{"compound": "(001)-oriented monoclinic TiHfN surface", "space_group": "C2/m", "system": "19.4 Å thick film", "method": "DFT-PBEsol", "surface energy γ [J m⁻²]": 2.1}
{"compound": "La2Fe2P2N", "space_group": "C2/m", "system": "(110) surface, 10.4 Å film", "method": "r²SCAN+rVV10", "remark": "doubtful: it includes the strain energy of another functional's geometry", "surface energy γ [J m⁻²]": 1.6}
{"compound": "(10-11)-oriented trigonal RhRu surface", "space_group": "P-3m1", "system": "9.0 Å thick film", "method": "MACE-MPA-0 (machine-learned potential)", "surface energy γ [J m⁻²]": 3.0}
{"compound": "Sc4PtNi3", "space_group": "R-3m", "system": "(11-20) surface, 6.7 Å film", "method": "HSE12s", "remark": "doubtful: it includes the strain energy of another functional's geometry", "surface energy γ [J m⁻²]": 1.4}
{"compound": "(010)-oriented monoclinic Sn6S2SeTe3 surface", "space_group": "C2/m", "system": "19.3 Å thick film", "method": "DFT-HSE06", "remark": "doubtful: it includes the strain energy of another functional's geometry", "surface energy γ [J m⁻²]": 0.2}
{"compound": "(100)-oriented tetragonal FeCaPN surface", "space_group": "P4/nmm", "system": "3.6 Å thick film", "method": "DFT-HSE06", "remark": "doubtful: it includes the strain energy of another functional's geometry", "surface energy γ [J m⁻²]": 1.2}
{"compound": "(100)-oriented tetragonal TaSi2C3 surface", "space_group": "I-4m2", "system": "6.3 Å thick film", "method": "PET-OMAD-S (machine-learned potential)", "surface energy γ [J m⁻²]": 2.0}
{"compound": "(110)-oriented tetragonal Au4Ta surface", "space_group": "I4/mmm", "system": "4.1 Å thick film", "method": "DFT-HSE06", "remark": "doubtful: it includes the strain energy of another functional's geometry", "surface energy γ [J m⁻²]": 1.4}
{"compound": "MnPt7Ge2", "space_group": "I4/mmm", "system": "(100) surface, 5.9 Å film", "method": "DFT-PBEsol", "surface energy γ [J m⁻²]": 1.9}
{"compound": "(001)-oriented tetragonal MnCu4Te4 surface", "space_group": "I-42m", "system": "5.9 Å thick film", "method": "PET-OMat-S (machine-learned potential)", "surface energy γ [J m⁻²]": 0.5}
{"compound": "(11-20)-oriented trigonal Co3MoSi5 surface", "space_group": "P3m1", "system": "3.8 Å thick film", "method": "DFT (LDA)", "remark": "doubtful: it includes the strain energy of another functional's geometry", "surface energy γ [J m⁻²]": 2.4}
{"compound": "(010)-oriented monoclinic Bi3ScO6 surface", "space_group": "P2_1/c", "system": "12.3 Å thick film", "method": "DFT (LDA)", "remark": "doubtful: it includes the strain energy of another functional's geometry", "surface energy γ [J m⁻²]": 0.6}